Calculations on the Lu-Rh-Cd-In compound LuRh3CdIn (#156) with DFT-PBE yield a mean atomic volume of 17.4 A^3/atom.

With HSE06 without dispersion (on r2SCAN+D4's structures), we obtain for the cadmium aluminum chloride CdAlCl4 (#2) (scheme: MBD-FI, parts: layers) a HSE06 exfoliation energy without dispersion correction of -1.6 meV Å⁻².

Calculations on the scandium tungsten carbide ScWC2 (#176) with DFT-PBEsol yield a volumetric mass density of 9.60 g/cc and a total DOS at the Fermi energy of 0.42 per eV per atom.

Calculations on the titanium molybdenum phosphide Ti5Mo9P7 (#174) with DFT-PBEsol yield an E_form of -0.70 eV atom⁻¹.

Calculations on the vanadium molybdenum hydride VMoH4 (#123) with DFT-r2SCAN yield a frequency of the highest optical mode at q = 0 neglecting LO–TO splitting of 1353 cm-1, a lowest optical phonon frequency of 201 cm-1 and an in-phase vibration frequency of H and its periodic replicas of 1229 cm-1.

Calculations on Fe3RuTe8 (R-3) (temperature: 300) with Boltzmann equation in PET-MAD, on a structure that the potential relaxed and DFT didn't yield a MLIP-BTE fraction of phonon thermal conductivity arising from intermode tunneling at 300 K of 2 %, a proportion of heat-carrying phonon scattering due to 4-phonon interactions at 300 K (Peierls-Boltzmann equation, machine-learning force field) of 3 %, a phonon mean free path at 50% cumulative lattice thermal conductivity at 300 K (BTE, machine-learning potential) of 72.2 nm, a lattice contribution to the a-axis thermal conductivity at 300 K (MLFF + BTE) of 9.85 W/(m·K), a κ_lat along the b axis at 300 K from the phonon Boltzmann equation with a machine-learned potential of 9.85 W/(m·K) and a c-axis lattice thermal conductivity at 300 K from the Boltzmann transport equation with a machine-learned potential of 9.73 W/(m·K).

Calculations on tetragonal BiOI (P4/nmm) with r2SCAN+D4 yield an E_form of -1.08 eV atom⁻¹.

With DFT-HSE06, we obtain for SrLaCuS3 (Pnma) a net magnetic moment μ of 0.00 μ_B/atom.

With HSE06+D3, we obtain for the cesium bismuth fluoride CsBiF4 (#4) an E_form of -2.64 eV atom⁻¹.

With DFT-PBEsol, we obtain for YbSnAs (P4/nmm) a calculated electronic band gap of 0.00 eV.

Calculations on CsTi2OTe2 (P4/mmm) with r2SCAN+rVV10 yield a mean atomic volume of 25.2 A^3/atom.

With r2SCAN+U, we obtain for the lithium cobalt oxide LiCo2O4 (#74) a mean atomic volume of 9.1 A^3/atom.

With DFT-r2SCAN, we obtain for the Cu-Be compound CuBe4 (#164) a volumetric mass density of 3.71 g/cc, an energy relative to competing phases of 148 meV atom⁻¹, a crystal binding energy relative to isolated atoms of 3.76 eV atom⁻¹ and a total DOS at the Fermi energy of 0.17 per eV per atom.

With r2SCAN+rVV10, we obtain for Se2Si (#122) a m_h* along the heaviest direction of 1.16 m0, a vertical energy spacing from the valence band edge to the next band below of 0.67 eV, a minimum energy separation to the next conduction band for states near the CBM of 0.00 eV and a minimum energy spacing between the highest and second-highest valence bands near the band edge of 0.32 eV.

Calculations on C2N4Th (#140) with r2SCAN, of the electrons alone, at long wavelengths yield a birefringence of 0.751 and an optical index n of 2.197.

Calculations on the lutetium copper carbide Lu3CuC4 (#71) with r2SCAN, for the best-conducting or the mean polarisation yield a lowest plasmon energy ħω_p (highest-conductivity or averaged polarization) of 17.63 eV.

Calculations on LiBa4B3N6 (R3m) with DFT-r2SCAN yield a volumetric mass density of 4.54 g/cc and a crystal binding energy relative to isolated atoms of 5.27 eV atom⁻¹. Experiment gives LiBa4B3N6 (cubic, Im-3m) a density of 4.564 g/cm³ (X-ray density).

Calculations on the thallium fluoride TlF3 (#167) with DFT-r2SCAN yield a net magnetic moment μ of 0.00 μ_B/atom.

With r2SCAN+rVV10, we obtain for NaScIn2Cl6 (Fm-3m) an E_form of -1.83 eV atom⁻¹.

With a constant relaxation time in r2SCAN, we obtain for β-O2Pt (temperature: 600, doping: 21) a Seebeck coefficient at 600 K and an electron concentration of 10²¹ cm⁻³ in the constant relaxation time approximation of -237 μV K⁻¹ and a Seebeck coefficient at 600 K and a hole concentration of 10²¹ cm⁻³ in the constant relaxation time approximation of 226 μV K⁻¹.

With DFT-PBEsol, we obtain for the Ba-Cd-In compound BaCd2In2 (#139) a mean atomic volume of 27.8 A^3/atom.

Calculations on GeSe (Pnma) with r2SCAN+D4 yield a minimum energy spacing between the highest and second-highest valence bands near the band edge of 0.11 eV, a hole effective mass in the lightest direction of 0.58 m0, a m_h* along the heaviest direction of 1.55 m0, a vertical energy spacing from the valence band edge to the next band below of 0.44 eV and an average in-plane electron effective mass of 1.22 m0.

Calculations on the barium strontium calcium oxide BaSr4CaO6 (#12) with DFT-HSE06 yield an E_form of -2.73 eV atom⁻¹.

With DFT-r2SCAN, we obtain for Br5Ge6H (#156) an electron density-of-states effective mass of 0.34 m0, an electron effective mass in the lightest direction of 0.11 m0, an energy of the next band above the CBM at the same k-point, relative to the CBM of 0.06 eV, a m*_DOS,h of 1.20 m0, a hole effective mass in the lightest direction of 0.34 m0 and a vertical energy spacing from the valence band edge to the next band below of 0.00 eV.